Task: estimate the PBEsol result for Au substituting for Zn in InGaZnO4 [R3m] (1 in 4).
Answer: energy of substitution 4.81 eV

Task: estimate the r2SCAN result for substitutional Ir on the Pt site in L12 TiPt3 [Pm-3m, #221] (substituted fraction x = 1/24).
Answer: energy of substitution 0.04 eV

Task: estimate the PBEsol result for substitutional Fe on the Ta site in rock-salt TaC (substituted fraction x = 1/16) (remark: doubtful).
Answer: energy of substitution 3.46 eV

Q: What does LDA give for substitutional S on the Cl site (next to 1 Mg and 2 Mn) in a sheet of Mg2MnCl6 (substituted fraction x = 1/18) (remark: doubtful: it includes the strain energy of another functional's geometry)?
A: The energy of substitution is 1.64 eV.

Task: estimate the MACE-MPA-0 (machine-learned potential) result for substitutional W on the Zr site (site 3 of 5) in tetragonal ScZr12Zn3 [P4/mmm, #123] (substituted fraction x = 1/24).
Answer: energy of substitution 0.91 eV

Q: What does HSE06 give for substitutional S on the O site in rhombohedral Ba2OsBiO6 [R-3, #148] (substituted fraction x = 1/18) (remark: not the ground state; doubtful: two programs disagree under PBEsol)?
A: The energy of substitution is 2.36 eV.

Task: estimate the SG4 result for substitutional Sn on the Bi site (site 2 of 2) in rhombohedral Sr3BiO6 [R-3, #148] (substituted fraction x = 1/4) (remark: doubtful: it includes the strain energy of another functional's geometry).
Answer: energy of substitution -0.32 eV

Q: What does N12 give for substitutional Ge on the In site in monoclinic InTaO4 (substituted fraction x = 1/4) (remark: doubtful)?
A: The energy of substitution is 1.78 eV.

Q: What does PBEsol give for substitutional Ga on the Hf site in hexagonal Hf2S [P63/mmc, #194] (substituted fraction x = 1/16)?
A: The energy of substitution is 0.97 eV.

Task: estimate the rVV10 result for Co substituting for Ti (site 2 of 2) in ZnPbTi4N2 [P-6m2] (1 in 16).
Answer: energy of substitution 2.23 eV

Q: What does r2SCAN give for substitutional Zn on the Ga site (5-fold site) in tetragonal CaNiGa6 [P4/mmm, #123] (substituted fraction x = 1/24)?
A: The energy of substitution is 0.06 eV.

Q: What does r2SCAN give for substitutional Ag on the Ta site in orthorhombic Ta2O5 [Cmmm, #65] (substituted fraction x = 1/8)?
A: The energy of substitution is 14.52 eV.